First-principles data

Formula	Symmetry	Method	Remark	net spin moment [Bohr magnetons per atom]
Ba$_2$FO$_3$Tm	I4mm	DFT-r2SCAN	4f moments left out	0.00
CaMgN2	P63/mmc	DFT-HSE06	-	0.00
GdCo2Ga3	P6/mmm	DFT-r2SCAN	-	0.14
Ag$_2$S$_2$SeTe	Cc	HSEsol	-	0.00
ScTiW2B6	I41md	DFT-r2SCAN	-	0.00
Li2CrCl4	Cmmm	r2SCAN+rVV10	-	0.00
GeN$_6$P$_2$Si	C2/c	DFT-r2SCAN	-	0.00
InLaPt	P-62m	r2SCAN+rVV10	-	0.00
Cl$_3$MnTl	P4/mbm	r2SCAN+U	-	0.00
Ca4Mn2RuO9	R3	r2SCAN+U	-	0.00
CsI$_4$NaSr	Imma	DFT-r2SCAN	-	0.00
I$_4$Rb$_2$Zn	P2$_1$/m	HSEsol	-	0.00
TiTaAl	P63/mmc	DFT-r2SCAN	-	0.00
FeMgSnZr	F-43m	DFT-r2SCAN	-	0.00
GeMn$_3$O$_6$	R3	r2SCAN+U	-	0.30
F$_6$KNaSi	Pna2$_1$	DFT-r2SCAN	-	0.00
LiNdSe$_2$	P-3m1	r2SCAN+rVV10	4f moments left out	0.00
Br$_3$C$_8$Gd$_8$	Pmm2	r2SCAN+rVV10	-	0.00
Co$_2$CsO$_6$	Fd-3m	DFT-r2SCAN	-	0.56
BiCaCu	P6$_3$/mmc	DFT-r2SCAN	-	0.00
Cu$_3$O$_4$	Pm-3n	DFT-PBE	-	0.00
B$_2$O$_4$Sr	C2	DFT-PBE	-	0.00
O$_7$STi$_2$	Fdd2	DFT-r2SCAN	-	0.00
I$_4$Mg$_3$Sn	P2$_1$/m	r2SCAN+rVV10	-	0.00
Al$_2$Li$_2$S$_5$Zn	P2$_1$	r2SCANh	-	0.00
Pd$_2$RhSi$_3$Ti$_3$	Amm2	DFT-r2SCAN	-	0.04
LaAu2Sn	P63/mmc	DFT-r2SCAN	-	0.00
Cs$_2$F$_5$Ni	P4/mmm	PBE+U	-	0.00
AsClFeLiO$_4$	P2$_1$/m	r2SCAN+U	-	0.00
ordered Hf$_{0.5}$Zr$_{0.5}$Os	Fm-3m	DFT-r2SCAN	-	0.00
Ag$_2$F$_4$K	I4/mmm	DFT-r2SCAN	-	0.00
Be$_2$HfNi	Cmcm	DFT-r2SCAN	-	0.00